First-principles data

formula & system & method & remark & C_Q(⁷¹Ga) [MHz] \\
\hline
low-density non-crystalline InGaZnO$_{4}$ (mass density 5.24 g/cm³) & Ga atom (bonded to 4 O; 3.91 Å from the defect) at interstitial H (charge -1; as H on metal; nearest metals Zn at 1.6 Å, Zn at 1.8 Å, Zn at 3.3 Å, Ga at 3.4 Å and Ga at 3.7 Å) & LAK on r²SCAN geometries & such values missed their lab check; a learned potential made the glass; usually not the lowest form at this charge & 20.2 \\